First-principles data

DFT (r2SCAN) predicts that Mo2Ga4Al3 (C2/m) has a compression modulus of 142 GPa.
r²SCAN+rVV10 gives CaSn2Cl6 (P21/c) an EFG Vzz (Ca) of 2.36 ×10²¹ V/m², a η of the EFG at Ca of 0.28, a magnitude of e²qQ/h at the Ca site of 2.33 MHz, a highest pure quadrupole resonance frequency of calcium of 0.496 MHz, an EFG Vzz (Sn) of -8.82 ×10²¹ V/m² and a η of the EFG at Sn of 0.12.
DFT (r2SCAN) predicts that Nb₃Ta₃B₄ (Amm2, orthorhombic) has a nearest-neighbour spacing d(B–B) of 1.86 angstrom, a shortest Ta–B bond length of 2.44 angstrom and a shortest Nb–B bond length of 2.46 angstrom.
DFT (r2SCAN) predicts that TiCuAgS₃ (P2₁/m, monoclinic) has a second-order elastic constant C46 of 10.0 GPa.
r²SCAN shifted to the HSE06 gap predicts that nadorite (PbSbO₂Cl) has a direct optical absorption onset E_onset at 1 μm⁻¹ of 2.92 eV, a theoretical absorption edge offset above Eg of 0.08 eV, a direct optical absorption onset E_onset at 10 μm⁻¹ of 4.61 eV, an absorption coefficient at 589 nm from direct transitions of 0.00 per μm and an ideal solar cell efficiency for a 0.5 μm thick absorber with direct absorption only of 5.0 %.
DFT (r2SCAN) gives Mo₂YB₆ (Immm, orthorhombic) a formation energy from the elements of -0.52 eV atom⁻¹.
DFT (r2SCAN) predicts that Gd2S3-type yttrium sesquioxide has an average Bader volume per Y atom of 12.1 Å3 and an average Bader volume per O atom of 13.3 Å3.
DFT (r2SCAN) predicts that InAu₂Zr₂ (P4/mbm, tetragonal) has an intensity reflection coefficient at 450 nm of 53 %, an intensity reflection coefficient at 550 nm of 54 %, an intensity reflection coefficient at 633 nm of 53 % and an intensity reflection coefficient at 650 nm of 54 %.
DFT (r2SCAN) gives Sc2MnZn (P4/mmm) a shortest Sc–Mn bond length of 2.91 angstrom and a shortest Sc–Zn bond length of 2.91 angstrom.
DFT (r2SCAN) predicts that BiPt₉Mg₂ (P4/mmm, tetragonal) has an unscreened free-electron (Drude) plasma energy of 3.79 eV, a lowest of the three principal unscreened plasma energies of 2.79 eV, a lowest plasmon energy of 19.21 eV, a localized surface plasmon resonance quality factor −ε1/ε2 at 633 nm of 0.06, a percentage of solar radiation absorbed by an opaque slab of 37 % and a luminous transmittance T_lum for a 10 nm thin film of 13 %.
DFT (r2SCAN) predicts that YPt3Si (P4mm) has an interband contribution to ε2 at 0.5 eV of 19, an interband contribution to ε2 at 0.75 eV of 20, an interband contribution to ε2 at 1 eV of 34, an interband contribution to ε2 at 1.25 eV of 39, an interband contribution to ε2 at 1.5 eV of 34 and an interband contribution to ε2 at 2 eV of 21.
DFT (r2SCAN) gives the 193Ir Mössbauer spectrum of Ba2LaIr (R3m) an iridium isomer shift referenced to metallic iridium of 3.32 mm/s.
DFT (r2SCAN) gives Sc4MgZn (P4/mmm) a second-order elastic constant C11 of 105 GPa, a second-order elastic constant C12 of 23.4 GPa, a second-order elastic constant C13 of 49.3 GPa, a second-order elastic constant C33 of 73.3 GPa, a second-order elastic constant C44 of 61.2 GPa and a second-order elastic constant C66 of 34.4 GPa.
DFT (r2SCAN) predicts that Al₃RbCs₂F₁₂ (R3̄m, rhombohedral) has a formation energy from the elements of -3.65 eV atom⁻¹.
r²SCAN+rVV10 gives C₅H₄Cl₂Cu₃N₃ (P2₁/m, monoclinic) an EFG Vzz (Cl) of 4.21 ×10²¹ V/m², a η of the EFG at Cl of 0.26, a magnitude of e²qQ/h at the Cl site of 8.32 MHz and a highest pure quadrupole resonance frequency of chlorine of 4.21 MHz.
DFT (r2SCAN) gives PuBiCeO₂ (I4mm, tetragonal) a shortest Ce–O bond length of 2.33 angstrom, a shortest Pu–O bond length of 2.33 angstrom and a shortest Bi–Pu bond length of 3.52 angstrom.